Formula; Space group; Theory; Remark; Magnetic moment [μB/atom]
triclinic Cu7Mn11O24; P1, no. 1; r2SCAN; the magnetic order is undecided; 0.14
orthorhombic Co2Se2ICl; Pmm2, no. 25; r²SCAN+rVV10; the magnetic order is undecided; 0.00
Ag16Cd7MnSi8O32; P1; r2SCAN; the magnetic order is undecided; 0.08
orthorhombic In2AlN3; Cmc2_1, no. 36; HSE06; -; 0.00
rhombohedral MgScAlO4; R3m, no. 160; HSE06; -; 0.00
hexagonal Al7C3N3; P6_3mc, no. 186; r2SCAN; -; 0.00
trigonal Hf2Ti3N4; P-3m1, no. 164; r2SCAN; -; 0.00
triclinic zinc molybdate; -; HSE06; -; 0.00
L12 YPd3; Pm-3m; r2SCAN; -; 0.00
tetragonal Hf3Si; P4_2/n, no. 86; r²SCAN+rVV10; -; 0.00
PbMg28Cd2ZnO32; I4/mmm; r²SCANh; -; 0.00
triclinic In31TcTe16S32; P1, no. 1; r²SCAN+rVV10; -; 0.00
rhombohedral Sc5SbTe4; R-3m, no. 166; r2SCAN; -; 0.00
triclinic Cu2Mo3Se4; P-1, no. 2; r2SCAN; -; 0.00
tetragonal VZn2; I4/mmm, no. 139; r2SCAN; -; 0.00
Na2Ag5Zn5; Pmmm; r2SCAN; -; 0.00